| crystal | space group | theory | electrons per atom (filled shells, Ni 3d) | band centre from the Fermi level (filled shells, Ni 3d) [eV] | electrons per atom (filled shells, Rh 4d) | band centre from the Fermi level (filled shells, Rh 4d) [eV] |
|---|---|---|---|---|---|---|
| cubic MgNi4Rh intermetallic | F-43m, no. 216 | DFT-r2SCAN | 8.9 | -2.11 | 8.5 | -2.41 |